Simulation summary

LDA run on LuIn2Bi2As (space group P-6m2), at 1.5 GPa finished: volume = 33.3 Å³/atom